Computed values

| formula | symmetry | system | lab value | functional | result |
|---|---|---|---|---|---|
| K2HfHF5 | Amm2 | - | - | MS1 | energy at which optical absorption first reaches 10 per micrometre 5.876 eV; R at 589 nm 5.474 %; refractive index at 589 nm 1.611; imaginary part of the refractive index at 589 nm 0.000; refractive index at 193 nm 1.617; imaginary part of the refractive index at 193 nm 0.825 |
| hexagonal LaSeH | P-6m2, No. 187 | at the lattice parameters of LuSeH | - | SCAN | energy at which optical absorption first reaches 10 per micrometre 3.481 eV; R at 589 nm 26.32 %; refractive index at 589 nm 3.107; imaginary part of the refractive index at 589 nm 0.000; refractive index at 193 nm 2.104; imaginary part of the refractive index at 193 nm 2.317 |
| trigonal Be7HgS6Se2 | P3m1, No. 156 | - | - | hybrid DFT (HSE06) | energy at which optical absorption first reaches 10 per micrometre 4.544 eV; R at 589 nm 18.05 %; refractive index at 589 nm 2.476; imaginary part of the refractive index at 589 nm 0.052; refractive index at 193 nm 3.325; imaginary part of the refractive index at 193 nm 0.702 |
| Fr3NaBrCl3 | Amm2 | - | - | DFT (r2SCAN) | energy at which optical absorption first reaches 10 per micrometre 5.758 eV; R at 589 nm 6.224 %; refractive index at 589 nm 1.665; imaginary part of the refractive index at 589 nm 0.000; refractive index at 193 nm 1.998; imaginary part of the refractive index at 193 nm 0.301 |
| orthorhombic Ga3InPSb3 | Amm2, No. 38 | +1.5% (100) biaxial strain | - | PBE0 | energy at which optical absorption first reaches 10 per micrometre 2.305 eV; R at 589 nm 34.81 %; refractive index at 589 nm 3.847; refractive index at 193 nm 1.496; imaginary part of the refractive index at 193 nm 2.857 |
| Be6CdHgTe8 | F-43m | - | - | r²SCAN-L | energy at which optical absorption first reaches 10 per micrometre 2.819 eV; R at 589 nm 27.11 %; refractive index at 589 nm 3.168; imaginary part of the refractive index at 589 nm 0.112; refractive index at 193 nm 1.384; imaginary part of the refractive index at 193 nm 2.557 |
| trigonal LiRbGeF6 | P312, No. 149 | +3% (11-20) biaxial strain | - | PBEsol0 | energy at which optical absorption first reaches 10 per micrometre 9.972 eV; R at 589 nm 2.009 %; refractive index at 589 nm 1.330; imaginary part of the refractive index at 589 nm 0.000; refractive index at 193 nm 1.376; imaginary part of the refractive index at 193 nm 0.000 |
| chalcopyrite AlAgSe2 | - | uniaxial [001] strain of +1% | unstrained AlAgSe2 (chalcopyrite, I-42d): refractive index 2.47 | MS0 | energy at which optical absorption first reaches 10 per micrometre 3.255 eV; R at 589 nm 21.65 %; refractive index at 589 nm 2.734; imaginary part of the refractive index at 589 nm 0.118; refractive index at 193 nm 2.546; imaginary part of the refractive index at 193 nm 1.520 |
| orthorhombic SnBaO2 | Pmmn, No. 59 | - | - | hybrid DFT (HSE06) | energy at which optical absorption first reaches 10 per micrometre 2.172 eV; R at 589 nm 22.42 %; refractive index at 589 nm 2.782; imaginary part of the refractive index at 589 nm 0.201; refractive index at 193 nm 2.131; imaginary part of the refractive index at 193 nm 0.932 |
| naquite (FeSi) | - | (110)-plane biaxial strain: -4.5%, cell clamped out of plane | - | HSEsol | energy at which optical absorption first reaches 10 per micrometre 1.405 eV; R at 589 nm 44.34 %; refractive index at 589 nm 4.582; imaginary part of the refractive index at 589 nm 1.331; refractive index at 193 nm 2.893; imaginary part of the refractive index at 193 nm 1.761 |
| trigonal PoBiBr | P3m1, No. 156 | uniaxial [11-20] strain of +2% | - | r²SCAN+D3(BJ) | energy at which optical absorption first reaches 10 per micrometre 1.867 eV; R at 589 nm 41.80 %; refractive index at 589 nm 4.510; imaginary part of the refractive index at 589 nm 0.798; refractive index at 193 nm 0.659; imaginary part of the refractive index at 193 nm 1.228 |
| rhombohedral VLiO3 | R-3, No. 148 | - | - | hybrid DFT (HSE06) | energy at which optical absorption first reaches 10 per micrometre 4.402 eV; R at 589 nm 15.33 %; refractive index at 589 nm 2.287; imaginary part of the refractive index at 589 nm 0.000; refractive index at 193 nm 1.826; imaginary part of the refractive index at 193 nm 0.942 |
| monoclinic TiCaP2O8 | C2/m, No. 12 | +1.2% (100) biaxial strain | - | hybrid DFT (HSE06) | energy at which optical absorption first reaches 10 per micrometre 4.701 eV; R at 589 nm 8.530 %; refractive index at 589 nm 1.825; imaginary part of the refractive index at 589 nm 0.000; refractive index at 193 nm 1.848; imaginary part of the refractive index at 193 nm 0.294 |
| Cu4Hf2Se5S | Pm | - | - | HSEsol | energy at which optical absorption first reaches 10 per micrometre 1.947 eV; R at 589 nm 33.21 %; refractive index at 589 nm 3.651; imaginary part of the refractive index at 589 nm 0.485; refractive index at 193 nm 2.200; imaginary part of the refractive index at 193 nm 1.628 |
| monoclinic SO3 | P2_1/c, No. 14 | +3% (001) biaxial strain | - | SCAN | energy at which optical absorption first reaches 10 per micrometre 6.889 eV; R at 589 nm 6.516 %; refractive index at 589 nm 1.685; imaginary part of the refractive index at 589 nm 0.000; refractive index at 193 nm 2.057; imaginary part of the refractive index at 193 nm 0.009 |
| monoclinic PtTiZrHfS8 | P2/m, No. 10 | - | - | hybrid DFT (HSE06) | energy at which optical absorption first reaches 10 per micrometre 1.918 eV; R at 589 nm 36.97 %; refractive index at 589 nm 3.953; imaginary part of the refractive index at 589 nm 0.745; refractive index at 193 nm 2.131; imaginary part of the refractive index at 193 nm 1.729 |
| orthorhombic CoPS | Pmn2_1, No. 31 | - | - | DFT (r2SCAN) | energy at which optical absorption first reaches 10 per micrometre 1.559 eV; R at 589 nm 44.62 %; refractive index at 589 nm 4.627; imaginary part of the refractive index at 589 nm 1.326; refractive index at 193 nm 1.696; imaginary part of the refractive index at 193 nm 2.382 |
| orthorhombic CdNa2Br4 | Cmmm, No. 65 | uniaxial [001] strain of -1.5% | - | rSCAN | energy at which optical absorption first reaches 10 per micrometre 4.707 eV; R at 589 nm 9.079 %; refractive index at 589 nm 1.863; imaginary part of the refractive index at 589 nm 0.000; refractive index at 193 nm 2.336; imaginary part of the refractive index at 193 nm 0.449 |
| monoclinic TiSeS4 | P2/m, No. 10 | -2.4% (100) biaxial strain | - | TASK | energy at which optical absorption first reaches 10 per micrometre 1.349 eV; R at 589 nm 42.87 %; refractive index at 589 nm 2.705; imaginary part of the refractive index at 589 nm 2.283; refractive index at 193 nm 1.089; imaginary part of the refractive index at 193 nm 2.460 |
| tetragonal MnMg7O8 | P4/mmm, No. 123 | uniaxial [110] strain of +1% | - | mBJ | energy at which optical absorption first reaches 10 per micrometre 6.742 eV; R at 589 nm 5.918 %; refractive index at 589 nm 1.643; imaginary part of the refractive index at 589 nm 0.000; refractive index at 193 nm 1.905; imaginary part of the refractive index at 193 nm 0.051 |
| orthorhombic CN6O | Pnma, No. 62 | - | - | r²SCANh | energy at which optical absorption first reaches 10 per micrometre 4.774 eV; R at 589 nm 9.662 %; refractive index at 589 nm 1.902; imaginary part of the refractive index at 589 nm 0.000; refractive index at 193 nm 1.378; imaginary part of the refractive index at 193 nm 0.132 |
| triclinic GaAlCs2C4O12 | P-1, No. 2 | uniaxial [100] strain of -1% | - | DFT (PBEsol) | energy at which optical absorption first reaches 10 per micrometre 5.189 eV; R at 589 nm 7.669 %; refractive index at 589 nm 1.766; imaginary part of the refractive index at 589 nm 0.000; refractive index at 193 nm 2.155; imaginary part of the refractive index at 193 nm 0.550 |
| monoclinic NbLaPb2O6 | C2/m, No. 12 | - | - | hybrid DFT (HSE06) | energy at which optical absorption first reaches 10 per micrometre 4.431 eV; R at 589 nm 15.80 %; refractive index at 589 nm 2.319; imaginary part of the refractive index at 589 nm 0.000; refractive index at 193 nm 2.449; imaginary part of the refractive index at 193 nm 1.440 |
| monoclinic NbInP2O8 | C2/m, No. 12 | - | - | hybrid DFT (HSE06) | energy at which optical absorption first reaches 10 per micrometre 4.841 eV; R at 589 nm 8.234 %; refractive index at 589 nm 1.805; imaginary part of the refractive index at 589 nm 0.000; refractive index at 193 nm 1.889; imaginary part of the refractive index at 193 nm 1.144 |